Computed values

With r²SCAN, we obtain for TiNbRu2 (space group P4/mmm) an electronic density of states near the Fermi level (within about 0.4 eV) of 0.736 states/eV per atom.
With SCAN, we obtain for InGa3PSb3 (space group Pm) an electronic density of states near the Fermi level (within about 0.4 eV) of 0.063 states/eV per atom.
With WC, we obtain for a neutral indium monovacancy (V<sub>In</sub>) in L21 LuAu<sub>2</sub>In (supercell of 32 atoms) an electronic density of states near the Fermi level (within about 0.4 eV) of 0.415 states/eV per atom.
Calculations on a carbon substitutional on nitrogen (C<sub>N</sub>) (next to 2 Hf and 4 Zr) in tetragonal ordered Hf<sub>0.5</sub>Zr<sub>0.5</sub>N (space group P4/mmm, no. 123) (substitution level 1/16) with GGA-PBE yield an electronic density of states near the Fermi level (within about 0.4 eV) of 0.296 states/eV per atom.